Within r²SCAN, lanthanum aluminum oxide (La4Al2O9) (space group No. 14) is found to have an average La vibrational frequency ωav of 137 cm^-1, an average Al vibrational frequency ωav of 486 cm^-1 and an average O vibrational frequency ωav of 396 cm^-1.
Within r²SCAN, rhombohedral CaUO4 is found to have an average volume per atom of 13 Å^3/atom.
Within r²SCAN+U, chromium zirconium tantalum oxide (CrZrTaO6) (space group No. 102) is found to have a percent expansion of the a axis for 1% volume expansion of 0.39 and a percent change in lattice parameter c per 1% change in volume of 0.22.
Within r²SCAN+SOC, electrons in half-Heusler TiIrAs (space group F-43m) (remark: The undoped crystal's own electrons and holes change the coefficient by 10 μV/K or more up to 10¹⁸ per cm³ at 900 K, and the second set's often at heavier doping and lower temperature too. Those values hang on the gap, and on giving electrons and holes the same relaxation time. r2SCAN usually makes a gap too narrow. HSE06 gives these bands a gap of 1.42 eV) is found to have a thermopower S with 1e+18 carriers/cm³ at room temperature of -474 μV/K, a thermopower S with 1e+19 carriers/cm³ at room temperature of -297 μV/K, a thermopower S with 1e+20 carriers/cm³ at room temperature of -166 μV/K and a thermopower S with 1e+21 carriers/cm³ at room temperature of -100 μV/K.
rubidium tantalum oxide (Rb3TaO4) (space group No. 62) was studied in r²SCAN, where its rms vibrational amplitude of O in the a direction at 298 K equals 0.169 Å, its square root of the b-axis mean-square displacement of O at 298 K equals 0.165 Å and its root-mean-square displacement of oxygen along the c axis at 298 K equals 0.173 Å.
Within r²SCAN+SOC, CB electrons in zinc chromium oxide (ZnCrO4) (space group No. 63) is found to have a thermopower S with 1e+18 carriers/cm³ at 900 K of -801 μV/K, a thermopower S with 1e+19 carriers/cm³ at 900 K of -603 μV/K, a thermopower S with 1e+20 carriers/cm³ at 900 K of -406 μV/K and a thermopower S with 1e+21 carriers/cm³ at 900 K of -216 μV/K.
Within r²SCAN+rVV10 and r²SCAN, platinum tin selenide (PtSnSe4) (space group No. 10) is found to have a hole Fröhlich coupling constant of 0.418, a polaron binding energy Ep (holes) of 8.6 meV, a polaron-renormalised hole mass of 0.45 m_e and a mean polar LO phonon energy of 20 meV.
Within r²SCAN+SOC, YSe2 (space group P21/c) (remark: The undoped crystal's own electrons and holes change the coefficient by 10 μV/K or more up to 10¹⁹ per cm³ at 600 K and up to 10¹⁹ at 900 K, and the second set's often at heavier doping and lower temperature too. Those values hang on the gap, and on giving electrons and holes the same relaxation time. r2SCAN usually makes a gap too narrow. HSE06 gives these bands a gap of 0.54 eV) is found to have an undoped electrical conductivity over relaxation time along the third principal axis at room temperature of 0.0056 ×10¹⁸ per Ω m s, an undoped electrical conductivity over relaxation time along the third principal axis at 600 K of 0.17 ×10¹⁸ per Ω m s and an undoped electrical conductivity over relaxation time along the third principal axis at 900 K of 0.60 ×10¹⁸ per Ω m s.
zinc molybdenum nitride (ZnMoN2) (space group No. 186) was studied in r²SCAN, where its NN Zn–N separation equals 1.88 Å and its NN Mo–N separation equals 2.07 Å.
MgSb2F12 (space group No. 5) was studied in r²SCAN+rVV10, where its specific heat at constant volume at 298 K equals 0.601 kJ/(kg K).
RbAu(IO3)4 (space group No. 5) was studied in r²SCAN (remark: signs depend on the cell's orientation), where its piezoelectric matrix element e34 (stress-charge form) equals -0.41 C m⁻² and its piezoelectric matrix element e36 (stress-charge form) equals -0.18 C m⁻².
hafnium nickel germanide (HfNiGe) (space group No. 216) was studied in r²SCAN, where its largest linear electro-optic coefficient equals 1.53 pm/V, its maximum n³r equals 114 pm/V, its maximum electro-optic figure of merit n³r/ε (ε along the field) equals 5.15 pm/V and its n equals 4.202.